First-principles data

Formula; Case; Method; Remark; Result
Pca2_1 HfO2 (011) slab in vacuum (5 cation layers); polar axis: c, adsorbates: none; one-shot HSE06 on r2SCAN+rVV10 orbitals and geometries; "not checked against measurements; the k-mesh can miss a band edge"; "ionisation energy (polarization's positive face) 5.42 eV; ionisation energy (polarization's negative face) 6.97 eV; electron affinity (polarization's positive face) 1.46 eV; electron affinity (polarization's negative face) 3.01 eV; theoretical band gap (counting any surface states) 3.95 eV"
a free-standing (011) film of 8 cation layers cut from monoclinic (P21/c) ZrO2; at +3% biaxial strain, bare; r2SCAN+rVV10; "not checked against measurements; the k-mesh can miss a band edge"; "ionisation energy (mean of both faces) 6.29 eV; electron affinity (mean of both faces) 2.20 eV; theoretical band gap (counting any surface states) 4.09 eV"